DFT results

La2BiCuS5 (Pnma) / r2SCAN / calculated minimum direct band gap with spin-orbit coupling: 1.18 eV